Simulation summary

Compound; Symmetry; Method; Result
K₂NaPu₃O₁₂; R3̄m; DFT (r2SCAN); electron mass (in the ab plane) 1.6 m_e
BaLa₂Cr₂TiO₉; Cmmm; r2SCAN+U; electron mass (along c) 1.3 m_e
Cs₂CdBr₂Cl₂; I4/mmm; r2SCAN+rVV10; "electron mass (in the ab plane) 0.43 m_e; electron mass (along c) 0.64 m_e"
NaBiMgBr₆; P3̄1c; r2SCAN+rVV10; "electron mass (in the ab plane) 0.76 m_e; electron mass (along c) 6.5 m_e"
zinc dichloride; P2₁/c; r2SCAN+rVV10; "electron mass (at 5° from c) 0.40 m_e; electron mass (along b) 0.44 m_e; electron mass (at 5° from the normal to the bc plane) 0.45 m_e"
Rb₂Tl₂PbCl₆; C2/m; r2SCAN+rVV10; "electron mass (along b) 0.48 m_e; electron mass (at 8° from the normal to the ab plane) 0.50 m_e; electron mass (at 8° from a) 2.2 m_e"
C₄H₁₇B₁₁; P2₁/m; r2SCAN+rVV10; "electron mass (at 5° from the normal to the ab plane) 1.7 m_e; electron mass (at 5° from a) 11 m_e; electron mass (along b) 25 m_e"
ZrSn(BO₃)₂; R3̄; DFT (r2SCAN); "electron mass (in the ab plane) 1.5 m_e; electron mass (along c) 1.4 m_e"
tetrafluorobenzene; C2/c; r2SCAN+rVV10; "electron mass (at 19° from the normal to the bc plane) 1.5 m_e; electron mass (at 19° from c) 2.4 m_e; electron mass (along b) 17 m_e"
Cs₃ErY₂S₆; C2/m; r2SCAN+rVV10; "electron mass (along a) 0.44 m_e; electron mass (along b) 0.45 m_e; electron mass (normal to the ab plane) 0.56 m_e"
trichlorotriamminerhodium(III); P2₁/m; r2SCAN+rVV10; "electron mass (at 17° from the normal to the bc plane) 1.5 m_e; electron mass (along b) 2.4 m_e; electron mass (at 17° from c) 6.6 m_e"
C7H14N4O3; P-1; r2SCAN+rVV10; "electron mass (at 2° from [10−1]) 1.1 m_e; electron mass (at 5° from [101]) 3.0 m_e; electron mass (at 2° from the normal to the ac plane) 34 m_e"
Tl₃TbBi₂Te₆; C2/m; r2SCAN+rVV10; "electron mass (at 12° from [10−1]) 0.11 m_e; electron mass (along b) 0.48 m_e; electron mass (at 16° from [101]) 0.67 m_e"
KAg2AlF6; R-3; DFT (r2SCAN); "electron mass (in the ab plane) 0.56 m_e; electron mass (along c) 0.60 m_e"
K₃NaPu₂O₆; C2/c; DFT (r2SCAN); "electron mass (along b) 4.5 m_e; electron mass (along a) 9.2 m_e"
K3PaU2O9; P-3m1; DFT (r2SCAN); "electron mass (in the ab plane) 5.7 m_e; electron mass (along c) 7.0 m_e"
CdV₂O₄; I4₁/a; r2SCAN+U; "electron mass (in the ab plane) 44 m_e; electron mass (along c) 19 m_e"
C₇H₈O₃S; P2₁2₁2₁; r2SCAN+rVV10; "electron mass (along a) 3.1 m_e; electron mass (along b) 7.0 m_e; electron mass (along c) 39 m_e"
PbIn2SnCl6; R3; r2SCAN+rVV10; "electron mass (in the ab plane) 1.2 m_e; electron mass (along c) 0.82 m_e"
LiMgIrO₄; Imma; DFT (r2SCAN); "electron mass (along b) 3.8 m_e; electron mass (along a) 12 m_e"
Ba₃Ir₂H₁₂; P3̄m1; DFT (r2SCAN); "electron mass (in the ab plane) 1.2 m_e; electron mass (along c) 1.2 m_e"
Rb2Tl3PuO6; C2/m; DFT (r2SCAN); "electron mass (along b) 2.8 m_e; electron mass (at 15° from [101]) 2.8 m_e; electron mass (at 12° from [10−1]) 4.8 m_e"
Zn₂InF₈; P1̄; r2SCAN+rVV10; "electron mass (at 5° from [111]) 2.0 m_e; electron mass (at 15° from b) 18 m_e; electron mass (at 19° from a) 44 m_e"
Cs₃HSe₂O₈; C2/c; DFT (r2SCAN); "electron mass (at 5° from the normal to the bc plane) 0.56 m_e; electron mass (along b) 0.58 m_e; electron mass (at 5° from c) 0.61 m_e"